DFT results

Re₂RuB₂ in P4/mbm, tetragonal, substitutional W impurity at the Re site, 25% W substitution / PBEsol / DOS within ~0.4 eV of E_F: 0.542 states/eV per atom
TiTaC₂ in R3̄m, rhombohedral, neutral interstitial O, supercell of 28 atoms / PBEsol / DOS within ~0.4 eV of E_F: 0.283 states/eV per atom
NiCuZn₂ in Pmmm, orthorhombic, substitutional Fe impurity at the Ni site, -2.4% (010) epitaxial strain ({001} in tetragonal indexing), dopant fraction 1/8 / r2SCAN / DOS within ~0.4 eV of E_F: 0.375 states/eV per atom / spin polarisation in the vicinity of the Fermi level: -5.16 % / total spin moment m_s of the cell: 2.328 μB / largest atomic spin magnetic moment: 2.753 μB
polydymite (trinickel tetrasulfide) / PBE / DOS within ~0.4 eV of E_F: 0.613 states/eV per atom
Lu₂CoGa₈ in P4/mmm, tetragonal, substitutional Al impurity at the Ga site (site 1 of 3), 12.5% Al substitution / PBE / DOS within ~0.4 eV of E_F: 0.349 states/eV per atom
CdGeBi2 in P-4m2 / PBE / DOS within ~0.4 eV of E_F: 0.512 states/eV per atom
Hf₃ZrN₄ in Imm2, orthorhombic / PBE / DOS within ~0.4 eV of E_F: 0.237 states/eV per atom
HfFeGe in P31m, trigonal, neutral Ge vacancy (next to 3 Fe and 6 Hf), supercell of 27 atoms / PBEsol (remark: doubtful) / DOS within ~0.4 eV of E_F: 0.772 states/eV per atom / spin polarisation in the vicinity of the Fermi level: -9.06 % / total spin moment m_s of the cell: 1.758 μB / largest atomic spin magnetic moment: 1.029 μB
HfTaTe₄ in P3̄m1, trigonal, neutral Ta vacancy, supercell of 24 atoms / LDA / DOS within ~0.4 eV of E_F: 0.456 states/eV per atom
In₃NAs₂ in P3m1, trigonal, substitutional S impurity at the N site, substituted fraction x = 1/4 / revTPSS / DOS within ~0.4 eV of E_F: 0.112 states/eV per atom
NbW₃S₂Se₆ in P3m1, trigonal, neutral W vacancy (site 1 of 3), supercell of 36 atoms / rev-vdW-DF2 / DOS within ~0.4 eV of E_F: 0.452 states/eV per atom
TiIrO₄ in Cmmm, orthorhombic, neutral Ti on the Ir site, supercell of 24 atoms / PBEsol+U / DOS within ~0.4 eV of E_F: 0.329 states/eV per atom
GeSi₉C₄ in Cm, monoclinic / LDA / DOS within ~0.4 eV of E_F: 0.107 states/eV per atom
FeCr2S4 in Fd-3m, neutral S interstitial, 28-atom cell / vdW-DF / DOS within ~0.4 eV of E_F: 0.560 states/eV per atom / spin polarisation in the vicinity of the Fermi level: 47.23 % / total spin moment m_s of the cell: 8.164 μB / largest atomic spin magnetic moment: 2.854 μB
Ag₃Cu₃Sn₂ in Pmm2, orthorhombic, neutral Ag vacancy (site 2 of 2), (100) biaxial strain ε = -0.75% (indexed on the ordered crystal's axes), 32 atoms per cell / r2SCAN / DOS within ~0.4 eV of E_F: 0.251 states/eV per atom
SnMoS₂Se₂ in P3m1, trigonal, neutral S on the Mo site (site 1 of 2), supercell of 36 atoms / rVV10 / DOS within ~0.4 eV of E_F: 0.366 states/eV per atom
RuCoAl₂ in R3̄m, rhombohedral, substitutional Sn impurity at the Al site (next to 2 Co and 6 Ru), 25% Sn substitution / r2SCAN / DOS within ~0.4 eV of E_F: 0.237 states/eV per atom
tantalum nitride in P6₃/mmc, hexagonal, substitutional S impurity at the N site, 25% S substitution / PBE / DOS within ~0.4 eV of E_F: 0.333 states/eV per atom
WMo3C4 in P63/mmc, O substituting for C (next to 6 Mo), 1 in 16 / r2SCAN / DOS within ~0.4 eV of E_F: 0.289 states/eV per atom
nickel oxide in I4/mmm, tetragonal, substitutional Sb impurity at the Ni site, substituted fraction x = 1/16 / LDA (remark: not the ground state) / DOS within ~0.4 eV of E_F: 1.139 states/eV per atom / spin polarisation in the vicinity of the Fermi level: -34.32 % / total spin moment m_s of the cell: 13.02 μB / largest atomic spin magnetic moment: 1.179 μB
Cu₃Zn₃P₄ in P4̄3m, cubic, substitutional S impurity at the P site, 25% S substitution / revPBE / DOS within ~0.4 eV of E_F: 0.363 states/eV per atom
ReRu₃ in P6₃/mmc, hexagonal, substitutional Cd impurity at the Re site, substituted fraction x = 1/6 / r2SCAN+rVV10 / DOS within ~0.4 eV of E_F: 0.843 states/eV per atom
Ce₂LaO₃ in P3̄m1, trigonal, neutral Ce vacancy, supercell of 24 atoms / r2SCAN+D3(BJ)-ATM / DOS within ~0.4 eV of E_F: 0.681 states/eV per atom / spin polarisation in the vicinity of the Fermi level: 38.37 % / total spin moment m_s of the cell: 6.659 μB / largest atomic spin magnetic moment: 0.820 μB
Li₂RhPtGa₄ in R3̄m, rhombohedral, neutral Rh on the Li site, supercell of 32 atoms / vdW-DF2 / DOS within ~0.4 eV of E_F: 0.313 states/eV per atom
LiZn₃ in P6₃/mmc, hexagonal, substitutional Ag impurity at the Zn site, 16.7% Ag substitution / PBEsol / DOS within ~0.4 eV of E_F: 0.267 states/eV per atom
Ta₃Nb₃C₄N₂ in C2, monoclinic / r2SCAN / DOS within ~0.4 eV of E_F: 0.397 states/eV per atom
Ti₂S₃Se in P3m1, trigonal, neutral Se vacancy, supercell of 24 atoms / LDA (remark: doubtful) / DOS within ~0.4 eV of E_F: 0.433 states/eV per atom
θ-Al₂Cu in I4/mcm, tetragonal, neutral Al on the Cu site, supercell of 24 atoms / revPBE / DOS within ~0.4 eV of E_F: 0.309 states/eV per atom
fluorite-type platinum dialuminide / r2SCAN (remark: doubtful) / DOS within ~0.4 eV of E_F: 0.323 states/eV per atom
PbSi₅Ge₆ in P3m1, trigonal / WC / DOS within ~0.4 eV of E_F: 0.119 states/eV per atom
ZrSnS2Te2, sheet / PBEsol / DOS within ~0.4 eV of E_F: 0.294 states/eV per atom
Nb₃V₃As₂ in R32, rhombohedral / r2SCAN / DOS within ~0.4 eV of E_F: 0.610 states/eV per atom / mixing energy relative to V₃As and Nb₃As in the Pm3̄n structure: 59.85 meV atom⁻¹